DFT results

Calculations on a Ru dopant on a Ta site (7-fold site) in Ta3B4 (#71) (1 in 15) with SCAN+rVV10 (remark: doubtful: it includes the strain energy of another functional's geometry) yield a substitution energy of 1.54 eV.

With HSE06 hybrid DFT, we obtain for a neutral Ga antisite on the Sb site (next to 2 Al and 2 Ga) in Ga3AlSb4 (#20) (32-atom cell, from the pure elements) (remark: doubtful: it includes the strain energy of another functional's geometry) a formation energy of 2.15 eV.

With HSE06 hybrid DFT, we obtain for ThTlAuSe3 (Cmcm) a calculated bandgap energy of 2.08 eV.

Calculations on a (1 0 1)-oriented Ti4GeSi surface (#124) (7.7 Å film) with HSE06 hybrid DFT yield an electron work function of 3.56 eV.

Calculations on a neutral As vacancy (site 2 of 3) in Ga7P2As5 (#119) (28-atom cell, from the pure elements) with r2SCAN meta-GGA yield a formation energy of 3.30 eV.

With r2SCAN meta-GGA, we obtain for a (1 0 0)-oriented ScAg8 surface (#139) (8.6 Å film) (remark: doubtful) a DOS near EF (about ±0.2 eV) of 0.506 states/eV per atom.

With GAM, we obtain for KZnP (P63/mmc) a calculated smallest valence-to-conduction band gap at the same k-point of 1.166 eV.

Calculations on La2H4BrCl (#10) with BEEF-vdW yield a V/N of 19.0 Å3/atom.